Computed values

Q: What does r²SCAN+rVV10 give for an N atom (bonded to N) of intact adsorbed N2 on fluorinated monoclinic HfO2(001), with 7.6 bridging F per nm² (coverage 0.95 per nm²) (remark: one of several forms of this termination; the surface is metastable, as it has a lower form)?
A: The d_N-N is 1.09 Å and the vertical offset Δz from the highest non-H atom of the pre-adsorption surface is 2.2 Å.

Task: estimate the r2SCAN meta-GGA result for a N<sub>O</sub>-N<sub>O</sub> pair in α-Al<sub>2</sub>O<sub>3</sub> (space group R-3c, rhombohedral) (defect charge +1, C1 point symmetry).
Answer: N–N bond length at the defect 1.446 Å and total spin magnetic moment 1 Bohr magnetons